Crystal  Space group  System  Method  Result
YLa4Mg3(110)  P4/mmm, tetragonal  8.2 Å film  DFT-PBEsol  density of states within about 0.2 eV of the Fermi energy 1.399 states/eV per atom
Fe2SrP4  I4/mmm, tetragonal  S substitutional on P (S_P), 1 in 16  DFT (r2SCAN)  unit-cell parameter a 6.618 Å; cell parameter along the c axis 5.314 Å; mean dopant-site bond length (CN = 4) 2.271 Å; relative change in mean atomic volume 0.348 %
Pt5Al  C2/m  (100) surface, 5.7 Å film  HISS  calculated band gap Eg 0.00 eV
Pd2RhFe3(100)  Cmmm, orthorhombic  3.8 Å film  DFT-PBEsol  mean nearest-neighbour distance 2.522 Å; extent of the slab's atomic coordinates along the surface normal 2.149 Å; shortest nearest-neighbor distance 2.490 Å
Sn2Pd9Pt  P4/mmm, tetragonal  Si substitutional on Sn (Si_Sn), 1 in 8  MACE-MPA-0 (machine-learned potential)  substitution energy 0.45 eV
HfZrSn  P31m  Na substituting for Hf, 1 in 9  SOGGA  substitution energy 1.73 eV
Sc8Ge3BiTe4  R-3m, rhombohedral  neutral Ge-on-Te antisite (Ge_Te) (site 2 of 2), 32-atom cell, from the pure elements  DFT-PBEsol  energy of formation 1.72 eV
La6GeTe3S2(010)  C2/m, monoclinic  12.9 Å film  DFT (LDA)  E_vac − EF 2.91 eV
MnK2H6  Fm-3m, cubic  Al substitutional on Mn (Al_Mn), 1 in 4  rVV10  total magnetic moment per cell 10 μB; highest spin magnetic moment among all atomic sites 3.015 μB
Sr6SiSn2  P31m, trigonal  neutral Sr-site vacancy (V_Sr) (11-fold site), 27-atom cell  hybrid DFT (HSE06)  calculated HOMO-LUMO energy gap ΔEHL 0.000 eV
V3S4 (trivanadium tetrasulfide)  P6_3/m, hexagonal  Cl substitutional on S (Cl_S) (4-fold site), 6.25% Cl  DFT (r2SCAN)  density of states within about 0.4 eV of the Fermi energy 0.452 states/eV per atom
BiCdS2Cl(010)  C2/m, monoclinic  7.9 Å film  DFT (r2SCAN)  γ_surf 0.34 J/m^2
Sn4SeTe3(110)  P2/c, monoclinic  11.1 Å film  HLE17  conduction band minimum below the vacuum level 4.32 eV
SnAg2Pd3(001)  P2/m, monoclinic  6.9 Å film  DFT (r2SCAN)  E_vac − EF 4.57 eV
Al3Ga2O8  C2/m, monoclinic  -  MACE-MPA-0 (machine-learned potential)  heat of formation -2.54 eV atom⁻¹
GaZr4Sb  P4/mcc, tetragonal  -  vdW-DF2  density of states within about 0.4 eV of the Fermi energy 0.718 states/eV per atom